Simulation summary

Task: estimate the HSEsol result for Pt<sub>5</sub>Ag<sub>3</sub> (Cmmm).
Answer: N(E) within ~0.4 eV of E<sub>F</sub> 0.588 states/eV per atom